r²SCAN+U run on Ca2VO4 [No. 14] finished: E_above_hull = 45 meV atom⁻¹, ρ = 3.51 g cm⁻³